DFT results

r2SCAN meta-GGA predicts that an O atom (bonded to 2 In and 1 Ga; 3.15 Å from the defect) at interstitial H (charge -1; as a hydroxyl; nearest metals Ga at 2.4 Å, In at 2.5 Å, In at 2.6 Å, Ga at 2.9 Å and In at 3.1 Å) in In-Ga-Zn oxide (amorphous, 3:1:1 metal atomic ratio) (remark: such values missed their lab check; a learned potential made the glass; it may ionize in a larger cell; metals trap two of the electrons, and in HSE06 such forms are almost never as stable as charge +1; includes a lasting rearrangement of the glass) has a ¹⁷O QCC (C_Q) of 3.81 MHz and an asymmetry parameter η of the electric field gradient tensor of 0.84.

HSE06 on r²SCAN geometries predicts that an O atom (bonded to 3 In and 1 Ga; 3.10 Å from the defect) at an O vacancy (charge 0; the missing O was bonded to 2 In and 2 Ga; nearest metals In at 1.8 Å, Ga at 2.1 Å, Ga at 2.1 Å, In at 2.6 Å and Ga at 3.3 Å) in amorphous In-Ga oxide (In:Ga = 1:2) (remark: such values missed their lab check; a learned potential made the glass) has a ¹⁷O QCC (C_Q) of -3.18 MHz.

r²SCAN molecular dynamics predicts that one impact of a neutral 50 eV Ar atom on bare Ru(0001) (incident along the normal, aimed at a point 0.1 Å from the middle of the widest gap between the top atoms, on a line that passes 1.46 Å from Ru at the top and 1.58 Å from Ru at the top, slab at 0 K, depths below the host's highest atom, negative above it) (remark: one trajectory, not a mean) has an E_kin,slab(t = 0.8 fs) of 0.00 eV, an E_kin,slab(t = 5 fs) of 0.00 eV, an E_kin,slab(t = 9.2 fs) of 0.00 eV, an E_kin,slab(t = 13.4 fs) of 0.00 eV, an E_kin,slab(t = 17.8 fs) of 0.05 eV and an E_kin,slab(t = 22.6 fs) of 1.13 eV.

HSE06 ΔSCF on r²SCAN+rVV10 geometries gives a surface Zr atom (bonded to 6 O, and to Cl of the adsorbate; 1.1 Å below the adsorbate-free surface's top heavy atom; one of 2 alike) beside intact adsorbed AlCl3 on clean (-111) face of ZrO2 in the monoclinic phase (coverage 0.75 per nm²) (remark: its lab check passed, but had no case like this; at best metastable, as a reacted form is lower; less sure for a transition metal in a compound) a Zr 3d5/2 chemical shift referenced to the substrate's own Zr 3d5/2 line of 0.16 eV.

PBEsol on rescaled r²SCAN geometries predicts that a freestanding 1.22-nm-thick (100)-oriented thin film of Al1 Pt1 in P213, No. 198 (10 atomic layers, both faces Al/Pt-terminated and cut 0.92 Å above the next Al/Pt layer, with 4.2 N atoms/nm² adsorbed in an ordered layer on the top face, 300 K, current along the less conductive in-plane <100> axis) (remark: not checked against measurements) has a ballistic conductance divided by width (G_b/W) of 3.44 G₀/nm, a specific ballistic conductance G_b/A of 0.219 ×10¹⁵ S/m², a bulk-normalized ballistic conductance per area of 1.05, a (σ/τ)/(σ/τ)_bulk at equal constant τ of 0.766 and a ballistic conductance ratio G/G_clean (same crystallographic direction) of 0.689.

r2SCAN meta-GGA predicts that a Zn atom (bonded to 4 O at 1.88 to 2.27 Å) in amorphous ternary oxide containing gallium and zinc in a mole ratio of 1 to 5 (defect-free, quenched sample 5) (remark: such values missed their lab check; a learned potential made the glass) has a ⁶⁷Zn quadrupolar coupling constant C_Q of 26.5 MHz and an asymmetry parameter η of the electric field gradient tensor of 0.50.

RPBE on rescaled r²SCAN geometries predicts that one Cl atom captured by the Pd monovacancy in Pd2 Si1 in P-62m, No. 189 (the lowest of the inequivalent Pd sites, Cl next to 6 Pd and 5 Si, host Si displaced off the lattice sites, including the vacancy's formation, Cl taken from HCl with release of H2, removed Pd referred to the pure element) (remark: not checked against measurements) has an energy of solution ΔE_sol (ZPE not included) of 3.52 eV and a heat of solution with the ZPE correction calculated in r2SCAN of 3.50 eV.

DD-PBE0 + transition-state theory with r²SCAN prefactors gives amorphous gallium zinc oxide (1:2 Ga:Zn) with one O replaced by F (mean over sites) (remark: a learned potential made the glass; not checked against measurements; a lower hop is often missed; one hop doesn't show how mobile it is) a log10 of the F jump frequency per second via the lowest-barrier path, q = +1, at 100 °C of -10.5, a log10 of the F jump frequency per second via the lowest-barrier path, q = +1, at 250 °C of -3.7 and a log10 of the F jump frequency per second via the lowest-barrier path, q = +1, at 400 °C of 0.1.

r²SCAN+rVV10 predicts that the reaction B-O + H2 → B-H + H-O of one molecule with one B-O bond in BSG oxide with a 4:15 B-to-Si atomic ratio (simulation cell Si30B8O72) (at one 1.36 Å bond picked as typical, with the attacked B bonded to 3 O, and the leaving O to 1 B and 1 Si at an angle of 149° to the bond) (remark: this method missed its lab check on reaction energies; the glass is a bond-switching model) has a Gibbs free energy of reaction at 25 °C with each gas at 1 bar of 1.52 eV, a Gibbs free energy of reaction at 400 °C with each gas at 1 bar of 1.99 eV and a Gibbs free energy of reaction at 900 °C with each gas at 1 bar of 2.61 eV.

HSE06 hybrid DFT predicts that Mn on B's site in BN in F-43m (charge -1, spin 5/2, about Td symmetry, nucleus: B with 4 N at 1.56 to 1.57 Å, 4.44 Å from the atom with the most spin, mean of 12 alike) (remark: in a test radical the isotropic part was over 25% off the all-electron value) has an a_iso(¹¹B) of -0.02 MHz and an A_dip(¹¹B) (A∥ = A_iso + 2A_dip) of 0.28 MHz.

HSE06 on r²SCAN geometries gives an O atom (bonded to 3 In and 1 Zn; 2.55 Å from the defect) at an O vacancy with one H 2.8 Å away (charge -1; as H on metal; the missing O was bonded to 4 In; the metals nearest to the vacant site are In at 1.7 Å, In at 2.0 Å, In at 2.2 Å, In at 2.4 Å and Ga at 3.4 Å) in amorphous In-Ga-Zn oxide (In:Ga:Zn = 3:2:1) (remark: such values missed their lab check; a learned potential made the glass; it may ionize in a larger cell; metals trap two of the electrons, and in HSE06 such forms are almost never as stable as charge +1) a ¹⁷O QCC (C_Q) of 3.68 MHz.

GGA-PBEsol predicts that Cu replacing Al at the coincidence interface between Al3Sc(111) and Ti(0001) (one solute atom per 0.87 nm², matched at 1:4 surface cells, rotated by 0°, Ti strained by -1.6% and -1.6%) (remark: the same calculation in r2SCAN missed its lab check; an idealized interface, with no sites tried inside the Ti; the conductor would break within itself first) has a free-surface minus interface segregation energy per solute atom (Rice-Wang, negative = embrittling), with the solute on the Al3Sc fracture surface of 0.19 eV.

LAK on r²SCAN geometries predicts that an O atom (bonded to 3 In and 1 Zn; 3.24 Å from the defect) at an O vacancy with one H 3.2 Å away (charge -1; as H on metal; the missing O was bonded to 1 In, 1 Ga and 1 Zn; the metals nearest to the vacant site are In at 1.7 Å, In at 2.0 Å, In at 2.3 Å, Zn at 2.3 Å and Zn at 3.7 Å) in amorphous In-Ga-Zn oxide (In:Ga:Zn = 5:1:6) (remark: such values missed their lab check; a learned potential made the glass; the structure isn't a minimum in HSE06; metals trap two of the electrons, and in HSE06 such forms are almost never as stable as charge +1) has a ¹⁷O QCC (C_Q) of -2.18 MHz.

RPBE on rescaled rev-vdW-DF2 geometries gives Rh in place of one Ir atom 3.8 Å below the Ir(100) surface (remark: the same calculation in rev-vdW-DF2 missed its lab check on pure metals; the real surface reconstructs, unlike this one) a substitution energy E_sub (Rh on the Ir site, elemental solid reference states) of -0.09 eV.

one-shot HSE06 on r²SCAN+rVV10 orbitals and geometries predicts that a free-standing (001) slab of antipolar orthorhombic (Pbca) HfO2 with 6 cation layers (indexed on a 10.0 × 5.2 × 5.0 Å cell, with 5 H2O taken up on each face per 52 Å² cell) (remark: the same calculation in r2SCAN+rVV10 missed its lab check; the bare film is only metastable) has a ΔE_ads per H2O vs. the bare slab (exothermic if negative) of -1.235 eV.

r2SCAN meta-GGA predicts that the vacancy–fluorine complex (V_Si–F_i) in 4H-SiC in P63mc, No. 186 (4H polytype, charge -3, on the Si site with 4 C at 1.88 to 1.89 Å, atom: F with 1 C at 1.42 Å, part of the defect) has a ground-state partial charge on fluorine from Bader analysis of -0.67 e.